Computed values

[r²SCAN] Al₄InAu₃Ca₂ [P4̄m2, #115], In_Au (q = 0) (5-fold site), 30 atoms per supercell: DOS within ~0.4 eV of EF = 0.381 states/eV per atom
[r2SCAN+D3(BJ)-ATM] Bi₂Sb₄SeTe₈, 2D form (remark: doubtful): E_vac − E_VBM = 5.24 eV
[HSE] Al₄Co₃ [R3̄m, #166]: calculated bandgap = 0.00 eV
[r²SCAN] (110) W₃Ti surface [Fm3̄m, #225], thickness t = 11.1 Å: E_vac − EF = 4.78 eV
[HSE] silver orthosilicate (Ag₄SiO₄) [P4₂/n, #86], In_Si, substituted fraction x = 1/4 (remark: doubtful: it includes the strain energy of another functional's geometry): substitutional energy = 6.80 eV
[r2SCAN-L] germanium disulfide (GeS₂) [Fdd2, #43], Se_Ge (site 1 of 2), substituted fraction x = 1/12: calculated widest band gap in the vicinity of the Fermi level = 1.814 eV, calculated energy gap between occupied and unoccupied states = 1.814 eV; vs experimental value: undoped GeS2 (phase not stated): band gap = 3.4 eV
[GGA-PBEsol] IrCo₃Ti₄As₄ [P4̄3m, #215]: formation enthalpy = -0.87 eV/atom
[LDA] (110) Cu₅Rh₂ surface [C2/c, #15], thickness t = 8.3 Å: DOS within ~0.2 eV of EF = 1.159 states/eV per atom
[r²SCAN] (112̄0) Zn₂Zr₃Sc₂ surface [R3m, #160], thickness t = 7.2 Å: average nearest-neighbor distance ⟨dNN⟩ = 2.808 Å, slab thickness d between the centres of the outermost atoms = 5.112 Å, shortest nearest-neighbor distance = 2.702 Å
[HSE] ZrS₂Br₂, 2D form: E_vac − E_VBM = 6.83 eV
[HSE] (100) ordered In₀.₆Ga₀.₄As₀.₆Sb₀.₄ surface [Imm2, #44], thickness t = 8.6 Å: calculated minimum direct band gap = 1.237 eV
[AM05] La₂Mg₂N₂SO [Pm, #6] (remark: doubtful: it includes the strain energy of another functional's geometry): E_mix (ref. MgLaNO and MgLaNS, both Pmc21) = 64.57 meV atom⁻¹